Calculated properties

With DFT-r2SCAN, we obtain for Tb4MgIr intermetallic [F-43m] (remark: metallic, and in good metals electrons carry most of the heat) an electron thermal conductivity k_e at 300 K (WF law) of 3.1 W/(m·K), a ratio of bulk modulus to shear modulus of 2.27, a longitudinal sound velocity v_L of 3.30 km/s, a speed of sound (transverse waves) of 1.74 km/s, a Debye-averaged speed of sound of 1.95 km/s, a T_Debye of 193 K and a κ_min of 0.42 W/(m·K).

With r2SCAN+rVV10, we obtain for the barium lead telluride Ba2PbTe3 [Immm] an energy above hull (E_hull) of 32 meV/atom, a crystal binding energy relative to isolated atoms of 4.05 eV/atom, a volumetric mass density of 5.95 g cm⁻³ and a formation enthalpy with spin-orbit coupling of -1.502 eV/atom.

Calculations on MgPd15Cu4 intermetallic [P4/mmm] with DFT-r2SCAN yield a ħω_p (intraband, unscreened) of 5.45 eV, a lowest unscreened intraband plasma energy over electric-field directions of 5.13 eV, a localised surface plasmon Q factor (−ε_1/ε_2) for 633 nm light of 0.69, an absorptance averaged over the solar spectrum in the opaque limit of 27 %, a visible light transmittance of a 10 nm film of 24 % and a hyperbolic bandwidth of 0.00 eV.

With r2SCAN+rVV10, we obtain for C12H10Cl2HgN4O2 [P2/c] an absolute value of eQV_zz/h at the chlorine nucleus of 40.0 MHz and a highest ν_NQR(Cl) of 20.0 MHz.

Calculations on Br4Cl2PuRb2 [C2/m] with r2SCAN+U yield a mean Bader charge on rubidium atoms of 0.89 e, a mean Bader charge on plutonium atoms of 2.16 e, a mean Bader charge on bromine atoms of -0.65 e and a mean Bader charge on chlorine atoms of -0.68 e.

Calculations on Co2Ge3 [C2/c] with DFT-r2SCAN yield a zz component of the Co electric-field-gradient tensor in its principal axis system of -2.91 ×10²¹ V/m², an electric field gradient asymmetry η at the cobalt nucleus of 0.88, an absolute value of eQV_zz/h at the cobalt nucleus of 29.5 MHz and a highest ν_NQR(Co) of 5.80 MHz.

Calculations on the yttrium nickel selenide Y7Ni2Se2 [Imm2] with DFT-r2SCAN yield an electronic DOS at the Fermi energy of 0.65 per eV per atom.

With DFT-r2SCAN, we obtain for the manganese zinc germanide Mn2ZnGe [P4/mmm] a zz component of the Mn electric-field-gradient tensor in its principal axis system of 4.71 ×10²¹ V/m², an electric field gradient asymmetry η at the manganese nucleus of 0.48, an absolute value of eQV_zz/h at the manganese nucleus of 37.6 MHz, a highest ν_NQR(Mn) of 10.8 MHz, a zz component of the Zn electric-field-gradient tensor in its principal axis system of -4.61 ×10²¹ V/m² and an electric field gradient asymmetry η at the zinc nucleus of 0.00.

Calculations on the thallium zinc indium bromide TlZnInBr4 [P21/m] with r2SCAN+rVV10 yield an energy above hull (E_hull) of 4 meV/atom, a crystal binding energy relative to isolated atoms of 2.72 eV/atom, a volumetric mass density of 5.30 g cm⁻³ and a formation enthalpy with spin-orbit coupling of -0.893 eV/atom.

With DFT-r2SCAN, we obtain for LaYAl6 intermetallic [R3m] a n(Al 3p) per atom summed over filled states of 2.1 and a centre of gravity of the occupied Al 3p states with respect to the Fermi energy of -2.99 eV.

Calculations on LaIrCd intermetallic [Cmcm] with DFT-r2SCAN yield a wavelength of the reflectance dip of 560 nm and a dip reflectance of 52 %.

With DFT-r2SCAN, we obtain for CaRhF6 [C2/m] a m_e* (DOS) of 36 m0, an effective DOS N_c (T = 300 K) of 5.4e+21 per cm³, an energy distance to the next-lowest conduction band with the same spin orientation of 2.16 eV, an effective mass of holes of 15 m0, a density of states effective mass of holes of 12 m0 and a N_V (300 K) of 1e+21 per cm³.

With DFT-r2SCAN, we obtain for IrSbS [Pbca] a zz component of the Sb electric-field-gradient tensor in its principal axis system of 42.7 ×10²¹ V/m², an electric field gradient asymmetry η at the antimony nucleus of 0.11, an absolute value of eQV_zz/h at the antimony nucleus of 560 MHz, a highest ν_NQR(Sb) of 168 MHz, a zz component of the S electric-field-gradient tensor in its principal axis system of 3.57 ×10²¹ V/m² and an electric field gradient asymmetry η at the sulfur nucleus of 0.80.

Calculations on the sodium vanadium oxide NaV2O4 [Pmmn] with r2SCAN+U yield an electron effective mass along the c axis of 1.7 m0, an a-axis electron effective mass of 2.5 m0 and an effective electron mass in the b direction of 17 m0.

With DFT-r2SCAN, we obtain for the sodium aluminum neptunium oxide NaAlNpO5 [C2/c] a net magnetic moment μ of 0.00 μB/atom.

Calculations on Ca2Pt2Si [Fdd2] with DFT-r2SCAN (remark: metallic, and in good metals electrons carry most of the heat) yield a ratio of bulk modulus to shear modulus of 2.18, a longitudinal sound velocity v_L of 4.16 km/s, a speed of sound (transverse waves) of 2.22 km/s, a Debye-averaged speed of sound of 2.48 km/s, a T_Debye of 267 K and a κ_min of 0.63 W/(m·K).